Computed values

Within DFT (r2SCAN), tetragonal PdNiMn6N2 [P4/mmm, #123] is found to have a L* (CIELAB colour) of 75, an a* value of 0.00, a CIELAB b* (+ yellow, − blue) of 3 and a CIELAB chroma C* of 3.
orthorhombic Li2KAs [Pmmn, #59] was studied in GW (G0W0@r²SCAN), where its theoretical smallest direct gap equals 1.91 eV, its quasiparticle weight at the valence band maximum equals 0.75, its Z_CBM equals 0.79, its theoretical band gap in the presence of spin-orbit coupling equals 1.90 eV and its theoretical minimum direct band gap with spin-orbit coupling equals 1.90 eV.
monoclinic RuAg2BaF8 [P2/m, #10] was studied in DFT (r2SCAN), where its B/G equals 3.17, its speed of sound (longitudinal) equals 3.34 km s⁻¹, its speed of sound (transverse waves) equals 1.57 km s⁻¹, its mean acoustic wave velocity equals 1.77 km s⁻¹, its Debye temperature equals 210 K and its minimum lattice thermal conductivity equals 0.58 W/mK.
Ca2MgAs2 [Cmc21] was studied in r²SCAN+rVV10, where its conduction-band effective mass along a equals 0.17 m0, its electron effective mass along [001] equals 0.96 m0 and its effective mass of electrons along the crystallographic b axis equals 1.0 m0.